First-principles data

Ba3Cr2MoO9 (P63/mmc) | r²SCAN+U | cell volume per atom: 13.1 Å^3/atom